Ti4CoSn [P4/mcc], Al substituting for Sn, 1 in 4 / r2SCAN+SOC / D(E) averaged from about 0.4 eV below to about 0.4 eV above E_F 1.224 states/eV per atom
Cu₄PdSc [No. 216] / DFT-PBEsol / D(E) averaged from about 0.4 eV below to about 0.4 eV above E_F 0.536 states/eV per atom
La₆GeAs₃S₂ [No. 2] / DFT-HSE06 / D(E) averaged from about 0.4 eV below to about 0.4 eV above E_F 0.205 states/eV per atom
Pt₂Sc₂Ba [No. 139], substitutional Zr on the Sc site (Zr_Sc), 1 in every 10 substituted / r2SCAN+SOC (remark: doubtful: the average over energy may be far from the value at the Fermi level itself, and can even change the other way) / D(E) averaged from about 0.4 eV below to about 0.4 eV above E_F 0.765 states/eV per atom
Mo₃V₁₃ [No. 38] / r2SCAN+rVV10 / D(E) averaged from about 0.4 eV below to about 0.4 eV above E_F 1.308 states/eV per atom
Cu₅Na₈O₁₀ [No. 8], neutral Cu vacancy defect (Vac_Cu) (site 2 of 3), 46-atom supercell / EV93 / D(E) averaged from about 0.4 eV below to about 0.4 eV above E_F 0.236 states/eV per atom / DOS spin polarization near E_F 43.95 % / total spin moment per cell 2.987 Bohr magnetons / maximum local spin moment 0.319 Bohr magnetons
4Hc-TaSe₂, substitutional Na on the Ta site (Na_Ta) (site 1 of 2), 1 in every 12 substituted / rVV10 (remark: doubtful: a label or description may not fit the structure that was computed) / D(E) averaged from about 0.4 eV below to about 0.4 eV above E_F 0.593 states/eV per atom
InNi₂O₄ [No. 141], substitutional H on the O site (H_O), 1 in every 16 substituted / DFT-HSE06 (remark: doubtful: the cells may be in different spin or electronic states, so their differences needn't come from the stated change) / D(E) averaged from about 0.4 eV below to about 0.4 eV above E_F 0.096 states/eV per atom
V11Fe [C2/m] / optB88-vdW / D(E) averaged from about 0.4 eV below to about 0.4 eV above E_F 1.371 states/eV per atom
Co₃Ir₃Mo₂ [No. 38] / DFT-r2SCAN / D(E) averaged from about 0.4 eV below to about 0.4 eV above E_F 0.608 states/eV per atom / DOS spin polarization near E_F -10.31 % / maximum local spin moment 1.479 Bohr magnetons
Sn₅In₂Ir₅ [No. 107], substitutional Pb on the In site (Pb_In), 1 in every 6 substituted / DFT-PBEsol (remark: doubtful: the average over energy may be far from the value at the Fermi level itself, and can even change the other way) / D(E) averaged from about 0.4 eV below to about 0.4 eV above E_F 0.417 states/eV per atom
PdRu₅Zr₆ [No. 12], substitutional Nb on the Zr site (Nb_Zr) (14-fold site), 1 in every 12 substituted / DFT-PBEsol / D(E) averaged from about 0.4 eV below to about 0.4 eV above E_F 0.611 states/eV per atom
In₅N₂PAs₂ [No. 8], neutral interstitial Cu atom (Cuᵢ), 30-atom supercell / DFT (LDA) / D(E) averaged from about 0.4 eV below to about 0.4 eV above E_F 0.131 states/eV per atom
CuYMg₁₁ [No. 12] / MS-B86bl / D(E) averaged from about 0.4 eV below to about 0.4 eV above E_F 0.435 states/eV per atom
Fe₁₅Si [No. 221] / WC / D(E) averaged from about 0.4 eV below to about 0.4 eV above E_F 0.972 states/eV per atom / DOS spin polarization near E_F 12.77 % / maximum local spin moment 2.380 Bohr magnetons
Ba2Ag3GaSn4 [P-4m2], Cd substituting for Ag (4-fold site), 1 in 12 / SG4 / D(E) averaged from about 0.4 eV below to about 0.4 eV above E_F 0.391 states/eV per atom
NiTi₂ [No. 227], substitutional In on the Ti site (In_Ti) (6-fold site), 1 in every 16 substituted / DFT (LDA) / D(E) averaged from about 0.4 eV below to about 0.4 eV above E_F 1.411 states/eV per atom
SnZn₃Pd₄La₄ [No. 6] / SOGGA / D(E) averaged from about 0.4 eV below to about 0.4 eV above E_F 0.580 states/eV per atom
Ni₃Co₃IrMo [No. 115], substitutional Al on the Ni site (Al_Ni) (next to 4 Co, 4 Ir and 4 Ni), 1 in every 12 substituted / DFT-r2SCAN / D(E) averaged from about 0.4 eV below to about 0.4 eV above E_F 0.953 states/eV per atom / DOS spin polarization near E_F -10.32 % / maximum local spin moment 1.626 Bohr magnetons
Mg4Bi3 [I-43d], Ag substituting for Mg, 12.5% Ag / DFT (LDA) / D(E) averaged from about 0.4 eV below to about 0.4 eV above E_F 0.513 states/eV per atom
Ga7Al3 [P-1], Li substituting for Ga (site 4 of 4), 1 in 28 / DFT-PBEsol (remark: doubtful: the cells may differ in a second way, such as a distortion that only some of them made, so their differences needn't come from the stated change) / D(E) averaged from about 0.4 eV below to about 0.4 eV above E_F 0.364 states/eV per atom
Sn₄Au₃Ba₂Ge [No. 115], neutral Au vacancy defect (Vac_Au) (5-fold site), 30-atom supercell / DFT-PBEsol / D(E) averaged from about 0.4 eV below to about 0.4 eV above E_F 0.404 states/eV per atom
InPt₉Ti₂ [No. 123], substitutional vanadium on the Ti site, 1 in every 4 substituted / HISS / D(E) averaged from about 0.4 eV below to about 0.4 eV above E_F 0.311 states/eV per atom / DOS spin polarization near E_F -21.52 % / maximum local spin moment 1.810 Bohr magnetons
Sc8Ru2Al [Cm], Y substituting for Sc (5-fold site), 1 in 24 / DFT-HSE06 / D(E) averaged from about 0.4 eV below to about 0.4 eV above E_F 0.525 states/eV per atom
Al₅Co [No. 164], substitutional Ge on the Al site (Ge_Al) (site 2 of 3), 1 in every 20 substituted / AM05+SOC / D(E) averaged from about 0.4 eV below to about 0.4 eV above E_F 0.529 states/eV per atom / total spin moment per cell 1.636 Bohr magnetons / maximum local spin moment 0.459 Bohr magnetons / maximum absolute m_orb over all atomic sites 0.016 Bohr magnetons
AlB2-type VB₂, neutral B vacancy defect (Va_B), 24-atom supercell / rSCAN / D(E) averaged from about 0.4 eV below to about 0.4 eV above E_F 0.366 states/eV per atom
InCu₁₀La [No. 47], neutral Cu vacancy defect (Vac_Cu) (site 3 of 5), 24-atom supercell / DFT-PBEsol / D(E) averaged from about 0.4 eV below to about 0.4 eV above E_F 0.408 states/eV per atom
Ga₂Ba₄O [No. 11] / HISS / D(E) averaged from about 0.4 eV below to about 0.4 eV above E_F 0.603 states/eV per atom
Ta5CN4 [P-6m2], neutral Ta vacancy (site 1 of 3), 40-atom cell / DFT-PBEsol / D(E) averaged from about 0.4 eV below to about 0.4 eV above E_F 0.268 states/eV per atom
HfTi3C2 [P63/mmc] / vdW-DF3-opt1 / D(E) averaged from about 0.4 eV below to about 0.4 eV above E_F 0.650 states/eV per atom
V4MoPt5 [P4/mmm], Au substituting for Pt (site 2 of 3), 10% Au / SCAN+rVV10 / D(E) averaged from about 0.4 eV below to about 0.4 eV above E_F 0.659 states/eV per atom
Ni₂NbTe₂Se [No. 2] / DFT-HSE06 / D(E) averaged from about 0.4 eV below to about 0.4 eV above E_F 0.293 states/eV per atom